{"compound": "periclase (magnesium oxide)", "system": "B replacing Mg, charge 0, spin 1/2, about C3v symmetry, nucleus: Mg with 6 O at 2.03 to 2.12 Å and 1 B at 2.53 Å, 2.53 Å from the atom with the most spin, mean of 3 alike", "method": "r²SCAN on HSE06 geometries", "remark": "the isotropic part lacks core polarization", "²⁵Mg isotropic hyperfine coupling constant [MHz]": -3.76, "axial component b of the ²⁵Mg hyperfine tensor (A_∥ = A_iso + 2b) [MHz]": -0.14}
{"compound": "α-quartz silica", "system": "F replacing O neighboring Mg replacing Si, charge 0, spin 1/2, about C1 symmetry, nucleus: Mg with 3 O at 1.82 to 1.99 Å and 1 F at 1.95 Å, part of the defect, 1.99 Å from the atom with the most spin", "method": "HSE", "remark": "HSE06, which gave the structure, may spread the hole too far; the isotropic part lacks core polarization", "²⁵Mg isotropic hyperfine coupling constant [MHz]": 3.20, "axial component b of the ²⁵Mg hyperfine tensor (A_∥ = A_iso + 2b) [MHz]": -0.29}